DFT results

N dangling bond backed by two Si, with the N replaced by O, near the interface of Si3N4 on polar Al0.25Ga0.75N, 1.8 Å into amorphous Si3N4 from interface 2 (N face, (000-1), of Al0.25Ga0.75N) by r2SCAN meta-GGA (remark: one site in one model; not checked against measurements) -> ΔE_rxn for passivation against O2 and N2 molecules at a mid-gap EF of Al0.25Ga0.75N (negative exothermic) -4.15 eV
ordered Mg0.5Zn0.5O (Pmc21), Zn-site Ga (GaZn), ordered alloy by DD-RSH-CAM (remark: this method missed its lab check) -> most positive stable charge state 1 e, lower limit of the stable charge states 0.00 e
gas-phase dissociative electron attachment e⁻ + Zr(OMe)3(OSiMe3) → Zr(OMe)2(OSiMe3) + OCH3⁻ by PBE0-D3(BJ)//ωB97X-D3(BJ) (remark: not checked against measurements) -> 0 K thermochemical limit for the reaction 3.32 eV
InAlP2:Mg (P-4m2, 12.5% of In sites, [Mg] = 1.4×10²¹ cm⁻³), neutral dopants arranged periodically in an ordered alloy, fixed undoped r2SCAN cell, without spin-orbit interaction by r2SCAN meta-GGA (remark: the same calculation in HSE06 missed its lab check) -> computed Eg(doped) − Eg(undoped), taken between host-like band edges 0.051 eV